- Sn4S3Se3Te2 (Pm): r²SCAN+D3(BJ) a-axis lattice constant 6.611 Å, b-axis lattice constant 3.824 Å, c 12.60 Å
- HfPtPdCu (I-4m2): r²SCAN a-axis lattice constant 3.989 Å, c 7.721 Å
- Ca2Pd4SnSi3 (P-4m2), Al substituting for Si (5-fold site), 1 in 12: r²SCAN a-axis lattice constant 4.235 Å, c 10.41 Å, avg. dopant–NN distance (5 neighbors) 2.508 Å, per-atom volume change ΔV/V_0 0.552 %
- HfTaNb (P3m1): r²SCAN a-axis lattice constant 4.737 Å, c 2.972 Å
- Ti4Co7Ge6 (Im-3m), manganese replacing titanium, 1 of 8 replaced: GGA-PBEsol a-axis lattice constant 7.550 Å, avg. dopant–NN distance (12 neighbors) 2.672 Å, per-atom volume change ΔV/V_0 -0.369 %
- güggenite (MgCu2O3), antimony replacing magnesium, 1 of 8 replaced: r²SCAN a-axis lattice constant 4.095 Å, b-axis lattice constant 9.469 Å, c 3.152 Å, avg. dopant–NN distance (6 neighbors) 2.013 Å, per-atom volume change ΔV/V_0 2.241 %
- wolframite-type indium vanadate: HSE a-axis lattice constant 4.723 Å, b-axis lattice constant 5.633 Å, c 4.921 Å
- SnW2MoS8 (P-6m2), rhenium replacing molybdenum, 1 of 4 replaced: r²SCAN+D3(BJ) a-axis lattice constant 3.274 Å, c 24.60 Å, avg. dopant–NN distance (6 neighbors) 2.394 Å, per-atom volume change ΔV/V_0 0.093 %
- Cd5HgSe5Te (Cm): r²SCAN a-axis lattice constant 16.24 Å, b-axis lattice constant 4.399 Å, c 10.46 Å
- Mg2Cu3Ge (P63/mmc), iron replacing copper, 1 of 18 replaced: r²SCAN a-axis lattice constant 5.026 Å, c 7.973 Å, avg. dopant–NN distance (12 neighbors) 2.702 Å, per-atom volume change ΔV/V_0 0.366 %
- Ru7Rh2Pt5 (P3m1), gold replacing platinum (site 2 of 5), Au doping level: 6.67%: r²SCAN a-axis lattice constant 2.729 Å, c 30.99 Å, avg. dopant–NN distance (12 neighbors) 2.793 Å, per-atom volume change ΔV/V_0 0.340 %
- La4O (Pm-3m): r²SCAN a-axis lattice constant 5.202 Å